Simulation summary

Crystal	Symmetry	Case	Functional	Remark	Result
SrAs2F8	C2/m	-	rev-vdW-DF2	-	theoretical energy band gap 5.07 eV
LaScTa2O8	P2	-	MS1	doubtful	hole effective mass m<sub>h</sub>* harmonically averaged over directions 4.571 mₑ
TiNbMo2	P4/mmm	Fe substituting for Mo, 1 in 16	DFT-HSE06	-	ΔE<sub>sub</sub> 0.69 eV
LaSb	-	(110) film, roughly 15 Å in thickness, outermost La sites occupied by Gd	HSE03	-	theoretical energy band gap 0.00 eV
BaSrCaPbSe<sub>4</sub>	P2/m	-	DFT-PBEsol	-	formation energy per atom -1.65 eV per atom
Pt<sub>9</sub>Zn<sub>2</sub>Sn	P4/mmm	neutral Zn vacancy defect (v<sub>Zn</sub>), pure-element reservoirs, 24-atom supercell	MACE-MPA-0 (machine-learned potential)	-	energy of formation 2.18 eV
LiScSi<sub>2</sub>O<sub>6</sub> pyroxene	C2/c	(001) facet, 7.5 Å slab	HISS	-	electron affinity χ 2.50 eV
Ca<sub>2</sub>Ta<sub>2</sub>O<sub>7</sub>	Fd-3m	Si atom occupying an O lattice site (Si<sub>O</sub>) (next to 4 Ca), sublattice concentration 1/28	DFT-HSE06	-	a-axis length 10.56 Å; average nearest-neighbor distance at the 4-coordinate dopant site 2.640 Å; relative variation of the volume per atom 3.724 %
BaYIn<sub>2</sub>	P4/mmm	(110) facet, 5.5 Å slab	DFT (LDA)	doubtful: it includes the strain energy of another functional's geometry	surface formation energy 0.83 J m⁻²
NpO2F2	R-3m	sheet, 1 layer	rVV10	-	ionisation energy 7.41 eV
WP2	C2/m	V substituting for W, 16.7% V	DFT-PBEsol	-	DOS near E<sub>F</sub> (about ±0.4 eV) 0.345 states/eV per atom
Rh<sub>2</sub>Sb	Pnma	neutral Rh vacancy defect (v<sub>Rh</sub>) (site 2 of 2), 24-atom host supercell	DFT (LDA)	-	DOS near E<sub>F</sub> (about ±0.4 eV) 0.649 states/eV per atom
Mg<sub>2</sub>Sn<sub>5</sub>	P4/mbm	(100) facet, 10.4 Å slab	EV93	doubtful	DOS near E<sub>F</sub> (about ±0.2 eV) 0.458 states/eV per atom
ScTiAg<sub>4</sub>	P4/mmm	-	DFT (LDA)	doubtful: it includes the strain energy of another functional's geometry	formation energy per atom -0.19 eV per atom
CaIrNiP2	I-4m2	Te substituting for P, 1 in 10	DFT-PBEsol	-	DOS near E<sub>F</sub> (about ±0.4 eV) 0.494 states/eV per atom
MgZn3La4Sn4	C2/m	-	DFT-PBEsol	doubtful: it relaxed to a cell whose proportions differ from the given one's by over 8%	aggregate compressional wave velocity V<sub>P</sub> 3.956 km/s; transverse elastic wave velocity in the polycrystal 2.248 km/s; Debye temperature derived from elastic moduli 251.3 K
Ti<sub>6</sub>Rh<sub>7</sub>Al<sub>16</sub>	Fm-3m	Cd atom occupying an Al lattice site (Cd<sub>Al</sub>) (9-fold site), sublattice concentration 1/16	rev-vdW-DF2	doubtful: it includes the strain energy of another functional's geometry	ΔE<sub>sub</sub> 2.14 eV
Ba<sub>2</sub>CaB<sub>2</sub>S<sub>6</sub>	C2/m	-	DFT-r2SCAN	doubtful	hole effective mass m<sub>h</sub>* harmonically averaged over directions 0.730 mₑ
BaMgBiF	P4/nmm	Ag atom occupying a Mg lattice site (Ag<sub>Mg</sub>), sublattice concentration 1/8	DFT (LDA)	doubtful	total magnetic moment per cell 0.006 μ_B; largest atomic spin magnetic moment 0.001 μ_B
TiMoSiC<sub>3</sub>	P3m1	neutral C-on-Si antisite defect (C<sub>Si</sub>) (site 1 of 2), pure-element reservoirs, 48-atom supercell	DFT-PBEsol	-	energy of formation 4.84 eV
AgCuIn<sub>2</sub>S<sub>4</sub>	I-42m	(100) facet, 8.5 Å slab	DFT-PBEsol	-	electron affinity χ 5.33 eV
SmOF	Pnma	(010) facet, 5.6 Å slab	DFT-PBEsol	-	work function φ 3.82 eV
HfTi<sub>6</sub>SiC<sub>4</sub>	P-6m2	Ag atom occupying a Ti lattice site (Ag<sub>Ti</sub>) (site 2 of 3), sublattice concentration 1/24	DFT-PBEsol	-	ΔE<sub>sub</sub> 2.98 eV
TaSn<sub>2</sub>	P3<sub>2</sub>12	Pb atom occupying a Sn lattice site (Pb<sub>Sn</sub>), sublattice concentration 1/18	BEEF-vdW	doubtful: it includes the strain energy of another functional's geometry	ΔE<sub>sub</sub> 0.90 eV